DFT results

ωB97M-V//ωB97X-D3(BJ) predicts that the formation of Cl⁺ and Zr(GeH3)Cl2 by cleavage of the rearranged molecular ion Zr(GeH3)Cl3⁺ in the gas phase (remark: not checked against measurements) has a dissociation energy at 0 K of 9.22 eV.
HSE06 hybrid DFT gives a defect pair of a Si-for-Zr substitution and a Hf-for-Zr substitution in monoclinic zirconium oxide [P21/c, monoclinic] (charge -1, spin 1/2, about C1 symmetry, nucleus: Si with 3 O at 1.66 to 1.69 Å, part of the defect and with the most spin) (remark: the isotropic part lacks core polarization) an isotropic ²⁹Si hyperfine coupling a of -1639 MHz and an axial ²⁹Si hyperfine coupling b (A∥ = a + 2b) of -60.6 MHz.